Computed values

compound; space group; system; theory; result
Ru6In5P; #71; on the lattice of Ru6Al5P; DFT-PBEsol; electronic DOS in a window of about ±0.4 eV centered on the Fermi energy 0.602 states/eV per atom
Cu7Ni; #225; -; DFT-PBEsol; electronic DOS in a window of about ±0.4 eV centered on the Fermi energy 0.387 states/eV per atom
Fe5Co2Ni; #123; -; DFT-PBEsol; "electronic DOS in a window of about ±0.4 eV centered on the Fermi energy 0.915 states/eV per atom; spin polarization near the Fermi level -53.82 %; maximum atom-resolved spin moment 2.654 Bohr magnetons; relative energy vs. I4/mmm ordering 0.597 meV per atom"
TaCr3S8; R-3m; spins 120° order; DFT (LDA); "electronic DOS in a window of about ±0.4 eV centered on the Fermi energy 0.646 states/eV per atom; maximum atom-resolved spin moment 1.905 Bohr magnetons; E − E(FM start) 38.71 meV per Cr atom"
Al3B4N6As; #160; +1.6% biaxial strain in the (0001) plane, other dimensions held; DFT-PBEsol; "electronic DOS in a window of about ±0.4 eV centered on the Fermi energy 0.059 states/eV per atom; strain energy 7.057 meV per atom; average in-plane normal stress (+ tensile, − compressive) 7.500 GPa"
niobium nitride; #63; on the lattice of MoN; rSCAN; electronic DOS in a window of about ±0.4 eV centered on the Fermi energy 0.306 states/eV per atom
Ta2Ni12Si7; P-3; -; DFT (LDA); electronic DOS in a window of about ±0.4 eV centered on the Fermi energy 0.581 states/eV per atom
pentaniobium trisilicide; #140; at 4 GPa; DFT-r2SCAN; electronic DOS in a window of about ±0.4 eV centered on the Fermi energy 0.387 states/eV per atom
C4H2N2Se4; P21/c; at 4.5 GPa; DFT (LDA); electronic DOS in a window of about ±0.4 eV centered on the Fermi energy 0.293 states/eV per atom
Ge3Si6C5; #160; at 2 GPa; v2-sregTM; electronic DOS in a window of about ±0.4 eV centered on the Fermi energy 0.247 states/eV per atom
GeSi3C3Sn; P3m1; -3% uniaxial strain along [0001], other dimensions held; GFN1-xTB (tight binding); "electronic DOS in a window of about ±0.4 eV centered on the Fermi energy 0.080 states/eV per atom; strain energy 12.68 meV per atom; axial stress under uniaxial loading (tensile positive) -9.872 GPa"
TaWMo2Se8; #44; -; TM; electronic DOS in a window of about ±0.4 eV centered on the Fermi energy 0.271 states/eV per atom
Mo2Zr2S5Te3; #156; -; DFT-HSE06; electronic DOS in a window of about ±0.4 eV centered on the Fermi energy 0.303 states/eV per atom
Mn2NbVO8; #10; -; DFT-PBEsol; "electronic DOS in a window of about ±0.4 eV centered on the Fermi energy 0.486 states/eV per atom; spin polarization near the Fermi level -23.82 %; maximum atom-resolved spin moment 2.703 Bohr magnetons"
MnAg2Ga; #123; -; DFT-r2SCAN; "electronic DOS in a window of about ±0.4 eV centered on the Fermi energy 0.325 states/eV per atom; maximum atom-resolved spin moment 3.864 Bohr magnetons"
Co6ZrSi4; #187; -; DFT-r2SCAN; electronic DOS in a window of about ±0.4 eV centered on the Fermi energy 0.594 states/eV per atom